Calculated properties

Sc₂(SeO₃)(SeO₄)(TeO₃) in No. 14
functional: DFT (r2SCAN)
conduction-band density-of-states effective mass: 11 m_e
effective conduction band density of states (300 K): 9.3e+20 cm⁻³
CB1–CB2 separation: 0.00 eV
effective mass of a hole (m*_h): 8.3 m_e
DOS effective mass m*_DOS (holes): 7.6 m_e
300 K effective density of valence-band states N_V: 5.3e+20 cm⁻³

KNpSnCl₆ in No. 163
functional: r²SCAN+rVV10
conduction-band density-of-states effective mass: 18 m_e
effective conduction band density of states (300 K): 1.9e+21 cm⁻³
spacing of the two lowest conduction bands in the spin channel of the CBM: 0.00 eV
energy separation to the opposite-spin conduction band minimum: 0.72 eV
DOS effective mass m*_DOS (holes): 15 m_e
300 K effective density of valence-band states N_V: 1.4e+21 cm⁻³